Compound, System, Functional, Remark, Reaction energy (each species adsorbed separately) [eV]
the reaction Ru(cymene)* → Ru* + cymene* on Ru(0001), cymene: p-cymene, r2SCAN+rVV10//rev-vdW-DF2, this method puts whole depositions too far uphill, -0.42
reaction MoCp(CO)2* → MoCp(CO)* + CO* on Mo(111), -, RPBE//rev-vdW-DF2, this method puts whole depositions too far uphill, -0.38